With DFT (r2SCAN), we obtain for substitutional rhodium on the boron site (Rh(B)) in hexagonal HfB2 (space group P6/mmm) a Bader charge of Rh of -1.50 e, a magnetic moment of Rh of 0 μB, a relaxation volume of 16.4 Å³, a shortest Rh-B distance of 2.01 Å and a shortest Rh-Hf distance of 2.59 Å. Calculations on an extra Rh atom in organosilicate glass (SiCOH) with one methyl group to three Si (q = -1, ensemble mean over amorphous models, lowest-energy site in each) with DFT (r2SCAN) (remark: the glass is a bond-switching model) yield a Bader charge of Rh of -0.71 e and a net spin moment of 0.0 μB. With DFT (r2SCAN), we obtain for Rh interstitial in a-Zn2SiO4 (charge: +1, configurational average over supercells) (remark: a learned potential made the glass) a Bader charge of Rh (at the start of migration) of 0.58 e, a net spin moment (at the start of migration) of 0.0 μB, a distance from Rh to its nearest atom (at the start of migration) of 2.05 Å and a strain energy of the glass (at the start of migration) of 2.15 eV. With r²SCAN on r²SCAN+rVV10 geometries, we obtain for a surface Rh atom (bonded to 9 Rh, and to O of the adsorbate; level with the adsorbate-free surface's top heavy atom; one of 3 alike) beside the adsorbed product of the step H2O → OH* + H* (H2O dissociates at a bond to H) on bare Rh(111) slab (adsorption density 1.01 nm⁻²) (remark: the product may have lower forms) a Bader charge of Rh (ground state) of 0.12 e and a Bader charge of Rh (with the core hole, counting its charge) of 0.00 e. With DFT (r2SCAN), we obtain for substitutional rhodium on the carbon site (Rh(C)) in hexagonal Ti3SiC2 (space group P63/mmc) a Bader charge of Rh of -1.36 e, a magnetic moment of Rh of 0 μB, a relaxation volume of 16.6 Å³, a shortest Rh-Ti distance of 2.22 Å and a shortest Rh-Si distance of 2.71 Å.